Computed values

formula  space group  system  functional  remark  result
Ag3AuSe2  R32  +2% axial strain in the [11-20] direction  r2SCAN meta-GGA  without LO-TO splitting  top optical phonon 203 cm⁻¹
Ca2Ir2ZnSi  P4mm  -  DFT (PBEsol)  -  energy of formation -0.59 eV per atom
CuGeF6  P-1  -  DFT (PBEsol)  without LO-TO splitting  top optical phonon 638 cm⁻¹
Co2AgSn4  R-3m  -  r2SCAN+rVV10  -  volume 19.3 Å³ per atom
Mo2Ru3Cu2Rh  Amm2  -  r2SCAN meta-GGA  -  volume 13.6 Å³ per atom
Li3F2Cl  P-3m1  -  MS1  doubtful  hole mass (harmonic mean over directions) 0.862 m_e
FeRu3Pt4  I4/mmm  -  HSE06 hybrid DFT  not the ground state  calculated band gap 0.00 eV
La3P2Se  C2/m  -  PET-OMat-S (machine-learned potential)  -  volume 27.9 Å³ per atom
CaPt3Cu2  P6/mmm  -  DFT-LDA  -  volume 16.2 Å³ per atom
NaSrP  P-62m  -  GW (G0W0@PBEsol)  -  calculated smallest direct gap 2.102 eV
Ag6S2Se  I4/mmm  -  DFT-LDA  -  energy of formation 0.01 eV per atom
Hg3Ag  Cmmm  -  DFT-LDA  -  calculated band gap 0.00 eV
Zr2WSi2  P4/mbm  -  r2SCAN meta-GGA  -  lattice constant a 6.699 Å; lattice constant c 3.795 Å; density 8.240 g/cm³; mean distance to the nearest neighbour 2.562 Å
NaAgGa2Te4  I-4  -  AM05  -  energy of formation -0.37 eV per atom
Ca2NH  R-3m  -  AFQMC  -  cohesive energy 3.563 eV/atom
Mg4Cd2Te5Se  P1  -  DFT-LDA  -  volume 31.4 Å³ per atom